compound & space group & system & theory & remark & result \\
\hline
Si on Ga's site near the interface of amorphous Al2O3 on amorphous InGaZnO4 & - & 0.3 Å into the amorphous InGaZnO4 from interface 2, at a site bonded to 5 O, Fermi level at the VBM of amorphous InGaZnO4, against Si and α-Ga & HISS & one site in one model; a hybrid's energy for a metal is a doubtful reference; not checked against measurements & E_f (q = +1) -5.55 eV \\
amorphous In-Ga-Zn oxide (In:Ga:Zn = 1:1:2) & - & O atom (bonded to 1 In, 1 Ga and 1 Zn; to 2 In, 1 Ga and 1 Zn without the defect; 2.43 Å from the defect) at an O vacancy with one H 3.1 Å away (charge -1; as H on metal; the missing O was bonded to 1 In, 1 Ga and 2 Zn; the metals nearest to the vacant site are In at 1.7 Å, In at 2.1 Å, Zn at 2.2 Å, Ga at 2.7 Å and Zn at 3.2 Å) & r2SCAN & not checked against measurements; a learned potential made the glass; metals trap two of the electrons, and in HSE06 such forms are almost never as stable as charge +1; includes a lasting rearrangement of the glass; without the cell's charged background, about 0.2 eV higher per unit of positive charge; with the core hole its sign may differ & initial-state O 1s core-level binding energy shift relative to the O average in the defect-free film -0.15 eV; change in the atom's initial-state O 1s binding energy on introducing the defect 0.44 eV \\
pristine (010) surface of β-Ga2O3 & - & ordered monolayer of the amine C12H27N (R-NH2 → RNH2*, R = dodecyl), surface density 2.91 molecules per nm², 2 in each cell & BEEF-vdW on rev-vdW-DF2 geometries & this kind of calculation missed its lab check; such changes were mostly too negative; includes a rearrangement of the surface & work function change upon coating (vacuum level shift, no band bending) -1.86 eV \\
one Ne atom on free-standing monolayer 1H-WS2 with a vacancy of one W and three of its S neighbours (cut from the upper face) & - & - & rev-vdW-DF2 on r2SCAN+rVV10 geometries & r2SCAN+rVV10 missed its lab check on the few such cases measured; the defect has reconstructed, with an atom moved to another site; partly strain, at r2SCAN+rVV10's lattice constant & permeation transition-state energy relative to the gas phase 2.58 eV; barrier to pass through the sheet from the upper-side physisorption well 2.63 eV \\
the aqueous cleavage of the Si-Ge bond of SiH(GeH3)(OH)-GeH3 (a cluster model of SiGe) by NH2O⁻ & - & 3 further explicit waters, etchant at 1 mol/L, associative path & PBE0-D3(BJ)/SMD//B3LYP-D4 & this method missed its lab check; ωB97M-V's barriers for Ge and SiGe are far above those from measured etch rates & ΔG‡(25 °C, largest rise from reactants or any earlier minimum) 42.8 kJ mol⁻¹; log10(k_Eyring/s⁻¹) per bond at 25 °C with 1 mol/L etchant 5.3 \\
amorphous oxide of In and Zn in the atomic ratio 1:3 & - & O atom (neighbours Zn at 1.91 Å (which has 3 O), Zn at 1.98 Å (4 O), Zn at 2.10 Å (4 O), In at 2.36 Å (5 O); 2.61 Å from the defect) at an O vacancy (charge 0; the missing O was bonded to 2 In and 2 Zn; nearest metals Zn at 1.8 Å, In at 2.2 Å, In at 2.2 Å, Zn at 2.4 Å and Zn at 3.1 Å), broadened by 1 eV, energy scale aligned to the experimental peak of ZnO & r2SCAN with a full core hole & such values missed their lab check; a learned potential made the glass; it may ionize in a larger cell & onset energy of the oxygen K-edge NEXAFS spectrum at the 0.25 Mb level 531.40 eV; O K-edge XAS centroid (528–548 eV) 538.52 eV; oxygen K-edge absorption peak energy (1st of 4 peaks) 533.2 eV; O K-edge NEXAFS peak energy (2nd peak out of 4) 534.7 eV; E_peak (O K-edge absorption, peak 3 of 4) 543.9 eV; E_peak (O K-edge XAS, peak 4 of 4) 546.0 eV \\
bare α-Al2O3 (1-102) substrate & - & C atom (bonded to 3 H and O) of intact adsorbed MeOH, coverage 0.82 × 10¹⁴ cm⁻² & r2SCAN+rVV10 & - & shortest C–H bond 1.09 angstrom; length of the longest carbon–hydrogen bond 1.10 angstrom; carbon–oxygen bond length 1.44 angstrom; height above the topmost non-hydrogen atom of the adsorbate-free surface 2.3 angstrom \\
amorphous HfSiO4 & - & reaction Hf-O + CH3OH → Hf-OCH3 + H-O of one molecule with one Hf-O bond, at one 2 Å bond picked for a low transition state, with the attacked Hf bonded to 6 O, and the leaving O to 1 Si and 1 Hf at an angle of 164° to the bond & r2SCAN+rVV10 & this method missed its lab check on reaction energies; a learned potential made the glass; other bonds change too; the search is unsure in glasses with a metal & overall reaction energy from the free gas molecule and guest-free glass to the product (negative if downhill) -1.11 eV \\
MoCp2H2/HCOOH thermal ALD process for Mo on Mo(111) & - & doses: 10 Pa for 2 s then 100 Pa for 10 s, with 5 s purges & a mean-field microkinetic model on r2SCAN+rVV10//rev-vdW-DF2 (worse than guessing on published processes) & this model missed its lab check; the precursor already loosens a ligand as it lands; the model has no sink for the precursor's carbon, so any that stays limits growth; saturation is unsure, as dense layers rebuild the surface; self-limited growth, with solid MoC favoured & net growth per cycle (GPC) of Mo at 300 °C 0.37 atoms/nm²; net growth per cycle (GPC) of Mo at 400 °C 0.17 atoms/nm² \\
CdTe & - & H interstitial next to the H interstitial, charge 0, D2d symmetry, local vibrational mode: the 4th highest of 5, a hindered rotation of H2, far from harmonic, degenerate & r2SCAN & - & harmonic frequency ω 180 cm-1 \\
adsorbate-free ZrN(100) & - & recoil ejection of Zr from the surface, outward normal impulse on the zirconium atom, bound to the surface via 5 nitrogen neighbors and recessed 0.14 Å from the highest atom, 0.84 nm² simulation cell at 0 K & r2SCAN molecular dynamics & not checked against measurements; the free atom's calculated spin isn't the real one's & threshold recoil energy Eth 9.86 eV; Eth(recoil)/E_removal(frozen atoms) 1.02 \\
hexagonal La2O3 & - & Pt interstitial, in the most stable geometry along its diffusion pathway & r2SCAN & a rival form or path lies close; not checked against measurements & algebraically smallest eigenvalue of Pij, the elastic dipole tensor, in the +2 charge state with EF at the valence-band edge (positive if the crystal expands) 11.1 eV; intermediate principal component of the defect elastic dipole in charge state +2, Fermi energy at the valence-band maximum, positive for a defect that expands the host 11.9 eV; largest elastic dipole eigenvalue at charge +2, Fermi energy at the valence-band maximum (positive if the lattice expands) 25.5 eV \\
amorphous mixed oxide of indium, gallium and zinc in the atomic proportions 2:3:1 & - & hydroxyl's O at interstitial H (charge -1; with two electrons trapped on metals) & HSE06 ΔSCF on r2SCAN geometries & a learned potential made the glass; without the cell's charged background, about 0.2 eV higher per unit of positive charge; some sites may ionize in a larger cell; some sites aren't minima in HSE06; some sites include a lasting rearrangement of the glass; most sites are probably less stable than at charge +1 & mean shift in O 1s core-electron binding energy (ΔCEBE) across 34 sites, measured from the oxygen average in the defect-free film 0.89 eV; Eb(O 1s, lowest of 34 sites) − Eb(O 1s, defect-free film mean) -0.08 eV; XPS binding-energy shift of O 1s from the oxygen average in the defect-free film (highest value among 34 sites) 2.32 eV; O 1s core-level shift (CLS) averaged over the 3 sites with 2 Ga as bonded neighbours and referenced to the mean O binding energy in the defect-free film 1.24 eV; O 1s core-level shift (CLS) from the mean O 1s binding energy of the defect-free film, averaged over the 6 sites with 2 In and 1 Ga nearest neighbours 1.41 eV; O 1s core-level shift (CLS) from the mean O 1s binding energy of the defect-free film, averaged over the 4 sites with 2 In and 1 Zn nearest neighbours 0.63 eV \\
crystalline InGaZnO4 (R3m) at a substitutional Sb doping level of 1.4×10²¹/cm³ (Zn-site fraction 11.1%) & - & layered Ga/Zn ordering, periodically repeated neutral impurities of Cs symmetry, r2SCAN lattice of the pure host crystal, spin-orbit coupling not included & TASK on r2SCAN geometries & not checked against measurements; another form is close in energy, and other methods may prefer it & EF relative to the CB edge 0.915 eV \\
a parallel bilayer of MgCl2 on SnS2 in AbC BcA stacking & - & sites lettered from the bottom, anions in capitals, strained to a common lattice & rev-vdW-DF2 with spin-orbit coupling & not checked against measurements & VBM vs. upper vacuum level (at 0.28 of Γ→M) -6.817 eV; proportion of the valence-band-edge state localised in layer 1 from the bottom 100 %; proportion of the valence-band-edge state localised in layer 2 from the bottom 0.00 %; M-point conduction-band minimum (CBM) measured from the upper-surface vacuum level -5.354 eV; fraction of the CBM probability density in layer 1 from the bottom 99 %; fraction of the CBM probability density in layer 2 from the bottom 1 % \\
GaN & - & In atom occupying a Ga lattice site next to a Mn atom occupying a Ga lattice site, charge +2, spin 1, about C1 symmetry, nucleus: Mn with 4 N at 1.78 to 1.82 Å, part of the defect and with the most spin & HSE06 & transition-metal guests' couplings missed their lab check; the orbital term is left out, and may be large & A_iso(⁵⁵Mn) -70.9 MHz; dipolar part T of the ⁵⁵Mn hyperfine interaction (A∥ = a_iso + 2T) 2.12 MHz \\
CaF2 & Fm-3m, #225 & La atom occupying a Ca lattice site next to the F vacancy, most favourable atomic arrangement for each defect charge & HSE06 & the supercell may bias an open shell's anisotropy; not checked against measurements & formation enthalpy change ΔHf of the defect (q = +1, EF = E_VBM) at -1.5% hydrostatic volumetric strain 78 meV; formation enthalpy change ΔHf of the defect (q = +1, EF = E_VBM) at +1.5% hydrostatic volumetric strain -76 meV; change in defect formation energy at -2% biaxial strain in the (001) plane, most favorable orientation, charge state +1, Fermi level at the VBM 210 meV; change in defect formation energy at +2% biaxial strain in the (001) plane, most favorable orientation, charge state +1, Fermi level at the VBM -42 meV; change in defect formation energy at -1% strain under uniaxial stress along [110] for charge state +1, most favorable orientation, Fermi level at the VBM 23 meV; change in defect formation energy at +1% strain under uniaxial stress along [110] for charge state +1, most favorable orientation, Fermi level at the VBM -9 meV \\
reaction Rh(acac)(cod)* → Rh(cod)* + acac* on Rh(211) precovered with 4.5 Si per nm² & - & 1.78 nm² cell, acac: acetylacetonate, cod: 1,5-cyclooctadiene & harmonic transition-state theory on rev-vdW-DF2 & this method missed its lab check on clean surfaces' barriers; only an estimate, as no saddle converged; may be too fast, as any rise to the separated fragments isn't counted & log10 of the forward rate constant in s⁻¹ at 200 °C 9.6; log10 of the forward rate constant in s⁻¹ at 300 °C 10.1; log10 of the forward rate constant in s⁻¹ at 400 °C 10.5; log10 γ at 300 °C, γ = reaction probability per gas-surface collision 0.0 \\
monoclinic HfO2 & P21/c & vanadium (V, which isn't a vacancy) on Hf's site, charge +2, spin 1/2, about C1 symmetry, nucleus: O with 1 V at 1.73 Å and 2 Hf at 2.25 to 2.44 Å, 2.58 Å from the atom with the most spin & HSE06 & a lower, rearranged state exists & ¹⁷O isotropic hyperfine coupling constant -5.48 MHz; uniaxial hyperfine constant b of the oxygen-17 nucleus (A∥ = a + 2b) -4.89 MHz; eQV_zz/h at the ¹⁷O nucleus -1.83 MHz; EFG asymmetry (Vxx − Vyy)/Vzz 0.66; Voronoi atomic spin population ρ 0.027 electrons; site-projected net spin of s character (PAW sphere) 0.001 electrons \\
amorphous oxide of In and Zn in the atomic ratio 1:2 & - & O atom (bonded to 3 In; 3.32 Å from the defect) at an O vacancy (charge 0; the missing O was bonded to 2 In and 2 Zn; nearest metals In at 1.8 Å, Zn at 1.8 Å, Zn at 2.5 Å, In at 2.7 Å and Zn at 3.1 Å) & r2SCAN & not checked against measurements; a learned potential made the glass; with the core hole its sign may differ & initial-state O 1s core-level binding energy shift relative to the O average in the defect-free film -0.15 eV; change in the atom's initial-state O 1s binding energy on introducing the defect 0.01 eV \\
monoclinic ZrO2 & P21/c & Pd on Zr's site, charge -1, spin 1/2, about C1 symmetry, nucleus: O with 3 Zr at 2.09 to 2.20 Å and 1 Pd at 2.25 Å, 2.25 Å from the atom with the most spin & r2SCAN on HSE06 geometries & in a test radical the isotropic part was over 25% off the all-electron value & ¹⁷O isotropic hyperfine coupling constant -76.4 MHz; uniaxial hyperfine constant b of the oxygen-17 nucleus (A∥ = a + 2b) -16.4 MHz \\
amorphous oxide of In and Zn in the atomic ratio 1:1 & - & In atom (with a share of the trapped electrons; neighbours O at 2.14, 2.15 and 2.20 Å; nearest metal Zn at 2.71 Å; 1.45 Å from the defect) at an O vacancy (charge 0; the missing O was bonded to 1 In and 3 Zn; nearest metals In at 1.5 Å, Zn at 1.9 Å, Zn at 2.2 Å, Zn at 2.9 Å and Zn at 3.3 Å) & r2SCAN & a learned potential made the glass & excess s-electron population in the atomic sphere over that of the same atom in the absence of the defect 0.17 \\
α-quartz SiO2 & P3221, #154 & Al atom occupying a Si lattice site next to the K interstitial, most favourable atomic arrangement for each defect charge & DD-r2SCAN & the supercell may bias an open shell's anisotropy; depends on the cell's size; not checked against measurements & rate of change of the formation energy with equibiaxial tensile strain in (001), charge +1, Fermi level at the top of the valence band -204 meV/%; rate of change of the formation energy with uniaxial-stress tensile strain along [100], q = +1, Fermi energy at the valence band edge, lowest value over orientations -119 meV/%; formation energy change per unit tensile strain under [100] uniaxial stress, highest value over orientations, q = +1, EF at the valence band maximum -26 meV/% \\
CuAl2 & I4/mcm, #140 & Bi diffusion via vacancies, Al-site substitutional–vacancy pair, vacancy also on the Al site & RPBE on r2SCAN geometries & not checked against measurements & vacancy–solute binding energy, positive for attraction 0.68 eV \\
SiO2 on Si0.75Ge0.25(110) strained to Si & - & Si dangling bond (backed by three Si, a centre of the Pb family) near the interface, 0.7 Å into the Si0.75Ge0.25 from interface 2, total charge 0, reaction: Si-H → H in one of that atom's back bonds & HSE06 + transition-state theory with a kT/h prefactor & one path at one site in one model; this method missed its lab check & common logarithm of the forward rate coefficient in s⁻¹, with zero-point correction, at 125 °C -12.0; common logarithm of the forward rate coefficient in s⁻¹, with zero-point correction, at 400 °C -1.6 \\
Mg3CdTe4 & P-43m & Rh on Mg's site, an ordered alloy & r2SCAN+rVV10 with HSE06 band edges & - & ZPL position for hole capture by a center of charge -1 1.90 eV; lattice relaxation energy for hole capture by the -1 charge state 0.31 eV; average phonon energy ⟨ħω⟩ for hole trapping at a defect of charge -1 17 meV; lower bound on the Huang–Rhys factor S for hole capture in charge state -1 18.4; classical barrier for nonradiative hole capture in charge state -1 2.06 eV; emission bandwidth at 300 K for hole capture by a center of charge -1 0.30 eV \\
SiH2I2* → SiHI2* + H* on O-precovered, Si-terminated tetragonal WSi2(112) (12.9 O/nm²) & - & supercell area of 1.24 nm² & harmonic transition-state theory on r2SCAN+rVV10//rev-vdW-DF2 & the same calculation in rev-vdW-DF2 missed its lab check on clean surfaces' barriers; the surface itself rearranges; may include a further rebuilding of the surface & log10 of the reverse rate coefficient in s⁻¹ per surface site at 300 °C, for unit coverages of the reacting species -1.5; log10 of the reactive sticking coefficient at 300 °C, neglecting site blocking by the layer -8.3 \\
Si0.5Ge0.5(100)-(2×1):Cl (one Cl per dimer atom) & - & etch step (*Si)SiCl3 → *SiCl + SiCl2(g) (SiCl2 leaving; once the site has reacted with 2 HCl), at the Si (initially Cl 2.04/2.04/2.04 Å, Si 2.38 Å) where the 2.04 Å and 2.38 Å bonds break, 1.22 nm² cell area & transition-state theory on HSE06-D3(BJ)//r2SCAN+rVV10 with a ωB97M-V cluster correction & r2SCAN+rVV10 missed its lab check on barriers; includes the strain of a crowded layer; one random arrangement of the alloy & log10(k/s⁻¹) for barrier crossing at 25 °C -15.7; log10(k/s⁻¹) for barrier crossing at 250 °C -3.3; log10(k/s⁻¹) for barrier crossing at 600 °C 3.3 \\
orthorhombic antipolar HfO2 (space group No. 61, Pbca) containing erbium on 6.25% of its cation sites and charge-balancing oxygen vacancies on 1.56% of its O sites & - & +2% biaxial strain relative to the polar phase's (001) plane, lowest-energy orientation for this phase, one Hf30Er2O63 SQS cell & HSE06 on r2SCAN+rVV10 geometries & not checked against measurements; 4f levels left out & energy of the highest filled state with respect to the polar Pca2_1 film's, with the anions as the alignment reference -0.07 eV; CBM relative to the polar Pca21 film's CBM, anion-aligned 0.43 eV \\
amorphous mixed oxide of indium, gallium and zinc in the atomic proportions 1:1:4 & - & In atom (bonded to 4 O and 1 H; to 5 O without the defect; 1.92 Å from the defect) at an O vacancy holding two H (charge +2; as one H on metal and a hydroxyl; the missing O was bonded to 2 In and 2 Zn; nearest metals In at 1.9 Å, Zn at 2.1 Å, Zn at 2.2 Å, Ga at 3.1 Å and In at 3.2 Å) & r2SCAN & such values missed their lab check, which had only other elements; a learned potential made the glass; the sign means little, as η is near 1 & ¹¹⁵In quadrupole coupling C_Q (eQV_zz/h) 189 MHz; electric-field-gradient (EFG) asymmetry η 0.95 \\
reconstructed fluorinated wurtzite ZnO(10-10) surface bearing F, after adsorption of 6.0 HF molecules per nm² & - & 1.34 nm² supercell & r2SCAN+rVV10 & a rebuilt layer, which a real surface needn't reach & back bonds broken per computational cell 24 \\
amorphous oxide of In and Ga in the atomic ratio 3:1 & - & H atom (of a hydroxyl; nearest O at 1.027 and 1.47 Å; its O has In at 2.23 Å (which has 6 O), In at 2.24 Å (5 O), In at 2.35 Å (6 O)) at interstitial H (charge -1; as a hydroxyl; nearest metals In at 2.3 Å, In at 2.4 Å, In at 2.7 Å, In at 2.9 Å and In at 2.9 Å) & LAK on r2SCAN geometries & such values missed their lab check, which had only other elements; a learned potential made the glass; metals trap two of the electrons, and in HSE06 such forms are almost never as stable as charge +1 & NQCC C_Q for ²H 0.128 MHz; electric-field-gradient (EFG) asymmetry η 0.17 \\